With rev-vdW-DF2, we obtain for Sn$_3$Si$_3$N$_8$ (space group R3, no. 146) (remark: doubtful) a m$_h$* (harmonic average over directions) of 1.694 m_0.

With PET-OMAD-S (machine-learned potential), we obtain for TaVWN$_3$ (space group Amm2, no. 38) a K$_0$ of 331 GPa.